monoclinic LuCl<sub>3</sub> (lutetium chloride) (space group C2/m, No. 12) | DD-r2SCANH with spin-orbit coupling | DD-r2SCANH minimum direct gap minus fundamental gap 0.09 eV